DFT results

Ni$_3$Fr$_2$S$_4$ (space group Fmmm)
functional: r²SCAN
formation enthalpy: -0.88 eV/atom

Fe$_6$SiGe$_2$ (space group P$\bar{6}$2m)
functional: r²SCAN
average volume per atom: 12.2 A^3/atom

orthorhombic GaLaO$_3$ (space group Pnma), Y on the La site, substitution level 1/8
functional: GGA-PBEsol
energy of substitution: 0.09 eV

marcasite-type RuN$_2$, Cd on the Ru site, substitution level 1/8
functional: DFT-LDA
remark: doubtful: it includes the strain energy of another functional's geometry
energy of substitution: 1.94 eV

ReSTe (space group I-4m2), Pt substituting for Re, 1 in 8
functional: rev-vdW-DF2
remark: doubtful: it includes the strain energy of another functional's geometry
energy of substitution: 1.20 eV

Mo$_4$VSi$_{10}$ (space group I4/mmm), As on the Si site (site 1 of 5), 5% As doping
functional: r²SCAN
density of states within about 0.4 eV of the Fermi energy: 0.166 states/eV per atom

AlGa$_6$P$_3$As$_4$ (space group Imm2), neutral As-on-P antisite defect (site 3 of 3), periodic cell with 28 atoms
functional: HSE
calculated largest spacing between adjacent energy levels near the Fermi level: 2.002 eV
calculated E$_{LUMO}$ − E$_{HOMO}$: 2.002 eV

SnCo$_2$La$_5$ (space group Fmmm), Fe on the Co site, substitution level 1/8
functional: r²SCAN
remark: doubtful: it includes the strain energy of another functional's geometry
energy of substitution: 0.91 eV

AlPt$_7$Ge$_2$ (space group I4/mmm), (100) face, 7.9 Å slab
functional: N12
remark: doubtful: it includes the strain energy of another functional's geometry
surface formation energy: 1.53 J m-2

SnPbSSe (space group Cm), Br on the S site (site 1 of 2), substitution level 1/9
functional: MACE-MPA-0 (machine-learned potential)
energy of substitution: -0.28 eV

D024 Pt$_3$Ti
functional: r²SCAN
density of states within about 0.4 eV of the Fermi energy: 0.504 states/eV per atom

TiS$_2$, Zr on the Ti site in a sheet, substitution level 1/12
functional: rev-vdW-DF2
remark: doubtful
workfunction: 5.89 eV

ordered CdS$_{0.75}$Se$_{0.25}$ (space group C2/m)
functional: GGA-PBEsol
density of states within about 0.4 eV of the Fermi energy: 0.225 states/eV per atom

MoRu2Co (space group P-6m2), (11-20) surface, 5.4 Å film
functional: GGA-PBEsol
surface formation energy: 3.05 J m-2

PdTl2Cl6 (space group Fm-3m)
functional: HSE12
calculated energy gap: 2.54 eV

YK$_2$SbTe$_4$ (space group P2/m)
functional: DD-r2SCANH
calculated largest spacing between adjacent energy levels near the Fermi level: 1.962 eV
calculated E$_{LUMO}$ − E$_{HOMO}$: 1.962 eV

Ru$_3$Ta$_2$La (space group P4/mmm), neutral Ru interstitial, supercell size: 24 atoms, reference: pure elements
functional: r2SCAN+SOC
remark: doubtful: it includes the strain energy of another functional's geometry
formation enthalpy: 3.77 eV

CrSc$_2$H$_6$ (space group Fm$\bar{3}$m), (111) face, 11.2 Å slab
functional: HISS
calculated energy gap: 1.92 eV

ordered In$_{0.2}$Ga$_{0.8}$N (space group Imm2), C on the N site (next to 2 Ga and 2 In), substitution level 1/15
functional: r²SCAN
energy of substitution: 3.20 eV

HgRh$_2$IrLa$_2$ (space group C2/m)
functional: r2SCAN+SOC
remark: doubtful: it includes the strain energy of another functional's geometry
excess enthalpy over a mechanical mixture of R$\bar{3}$m La$_2$Rh$_3$Hg and R$\bar{3}$m La$_2$Ir$_3$Hg: -1.074 meV atom⁻¹

Nb$_2$ZrN (space group P4/nmm), (100) face, 8.2 Å slab
functional: PET-MAD-S 1.6 (machine-learned potential)
surface formation energy: 2.58 J m-2

CrIr (space group Cmmm), (100) surface, 8.6 Å film
functional: GGA-PBEsol
density of states within about 0.2 eV of the Fermi energy: 1.170 states/eV per atom
DOS spin polarization near E$_F$: -0.74 %
maximum spin magnetic moment on a single atom: 1.285 Bohr magnetons

LaIrAl2 (space group R3m), (11-20) surface, 6.5 Å film
functional: GGA-PBEsol
density of states within about 0.2 eV of the Fermi energy: 0.704 states/eV per atom

CuPdBa$_2$P$_2$ (space group P$\bar{6}$m2), (11$\bar{2}$0) face, 8.3 Å slab
functional: DFT-LDA
calculated energy gap: 0.00 eV